DFT results

crystal	symmetry	system	functional	remark	result
PtTe	P42/mmc, No. 131	(101)-oriented surface, 13.6 Å film	DFT-r2SCAN	-	E_vac − E_VBM 4.94 eV
PbSnS2	P21/c	sheet, 2 layers	BEEF-vdW	-	calculated minimum vertical band gap 1.589 eV
AcNa2SbTe4	P2/m, No. 10	P incorporated on the Te sublattice (next to 2 Ac, 3 Na and 1 Sb), 1 in 16	DFT-HSE06	doubtful: it includes the strain energy of another functional's geometry	ΔE_sub 2.02 eV
La4SnSb2	I-42d	neutral Sb vacancy, 28-atom cell	r2SCAN+D3(BJ)	-	average DOS within approximately ±0.4 eV of the Fermi level 0.951 states/eV per atom
Ti3VTe6	R-3	neutral V-on-Ti antisite (6-fold site), 30-atom cell	DFT-HSE06	doubtful	M_tot per cell 7.814 μ_B; largest atomic spin magnetic moment 2.531 μ_B
In2Rh3Mg	P-3m1, No. 164	(11-20)-oriented surface, 8.9 Å film	HISS	doubtful: it includes the strain energy of another functional's geometry	E_surf 1.73 J/m²
Zn2OSe	I-42d, No. 122	(110)-oriented surface, 7.2 Å film	SG4	-	CBM depth below vacuum 4.17 eV
Ga3NiLa	I-4m2, No. 119	-	DFT-PBEsol	-	cell volume per atom 18.1 A^3/atom
Pt4Sc5Mg	P4/mmm, No. 123	-	r2SCAN+SOC	doubtful: it includes the strain energy of another functional's geometry	enthalpy of formation -1.06 eV atom⁻¹
Sn2IrRhBa	I-4m2, No. 119	(100)-oriented surface, 6.7 Å film	r2SCAN+SOC	-	vacuum work function 3.50 eV
Ni5Fe2Cr	I4/mmm, No. 139	-	MEAM (force field)	-	VRH shear modulus G 80.43 GPa; E_VRH 210.7 GPa; stiffness matrix element C11 305.8 GPa; stiffness matrix element C12 105.7 GPa; stiffness matrix element C13 143.4 GPa; stiffness matrix element C33 265.9 GPa
SnZr4S8	R-3m, No. 166	Bi incorporated on the Zr sublattice (site 1 of 2), 1 in 8	DFT-r2SCAN	-	average DOS within approximately ±0.4 eV of the Fermi level 0.366 states/eV per atom
CuNiIrBa	R3m, No. 160	Co incorporated on the Ir sublattice, 1 in 8	DFT-r2SCAN	-	average DOS within approximately ±0.4 eV of the Fermi level 0.677 states/eV per atom; spin polarisation in the vicinity of the Fermi level -9.12 %; M_tot per cell 3.16 μ_B; largest atomic spin magnetic moment 2.074 μ_B
PtRhY	Imma, No. 74	neutral Pt-on-Y antisite, 36-atom cell, from the pure elements	r2SCAN+SOC	doubtful: it includes the strain energy of another functional's geometry	formation enthalpy 1.56 eV
Hg2Yb	P6/mmm, No. 191	-	HSE03	-	calculated band gap 0.00 eV
ordered In0.875Ga0.125Se	R3m, No. 160	2D form, 1 layer	HISS	doubtful	CBM depth below vacuum 4.08 eV
NiPt2Ta	Pmmn, No. 59	(100)-oriented surface, 11.0 Å film	DFT-r2SCAN	-	mean nearest-neighbor separation 2.628 angstrom; geometric slab thickness excluding atomic radii 8.892 angstrom; smallest interatomic separation 2.576 angstrom
Zn5PdMg2	I4/mmm, No. 139	neutral Pd vacancy defect, 32-atom cell	MS-PBEl	-	average DOS within approximately ±0.4 eV of the Fermi level 0.310 states/eV per atom
HfN	P63/mmc	neutral Hf vacancy, 36-atom cell	DFT-r2SCAN	-	mean outward NN displacement Δr around the defect 0.104 angstrom; greatest distance moved by any host atom 0.107 angstrom
PtRh2Ru	I4/mmm, No. 139	(100)-oriented surface, 5.7 Å film	optB86b-vdW	doubtful: it includes the strain energy of another functional's geometry	E_surf 2.89 J/m²
InSc2Y3N6	Cmmm, No. 65	(010)-oriented surface, 21.3 Å film	HSEsol	-	CBM depth below vacuum 2.71 eV
CaP4	P21/c, No. 14	-	DFT (LDA)	-	calculated largest E_g near the Fermi energy 0.259 eV; calculated energy separation between the highest filled and lowest empty states 0.259 eV
ordered Ag2Al0.25Ga0.75	Cm, No. 8	-	PET-MAD-S 1.6 (machine-learned potential)	-	cell volume per atom 16.9 A^3/atom
Zn2HgCd3S6	P3m1, No. 156	N incorporated on the S sublattice (site 5 of 6), 1 in 18	r2SCAN+rVV10	doubtful	M_tot per cell 0.353 μ_B; largest atomic spin magnetic moment 0.048 μ_B
SnZnAsSb	Cc, No. 9	-	DFT-HSE06	-	enthalpy of formation -0.18 eV atom⁻¹
Sn2BaO3	Cmcm, No. 63	-	DFT-HSE06	-	calculated band gap 1.36 eV
eta-Cu2Ti4O	-	Co incorporated on the Cu sublattice, 1 in 8	DFT-PBEsol	-	ΔE_sub -0.57 eV
Al2AuSc3	P4/mmm, No. 123	(110)-oriented surface, 12.0 Å film	DFT-HSE06	-	vacuum work function 3.95 eV
La3B4	Immm, No. 71	(100)-oriented surface, 4.8 Å film	HISS	-	calculated band gap 0.00 eV
Al5RhZr	P4/mmm, No. 123	-	r2SCAN+SOC	-	average DOS within approximately ±0.4 eV of the Fermi level 0.288 states/eV per atom
Pd2PtTe3Se3	-	2D form	GAM	doubtful	CBM depth below vacuum 3.98 eV
Ga3B5N7As	R3m, No. 160	-	HSE06+D3(BJ)	-	enthalpy of formation -0.59 eV atom⁻¹